DFT results

With HISS, we obtain for a neutral copper-on-zirconium antisite defect (16-fold site) in ZrCu3 (C2/m) (36-atom supercell) a density of states N(E) averaged over approximately EF ± 0.4 eV of 0.573 states/eV per atom.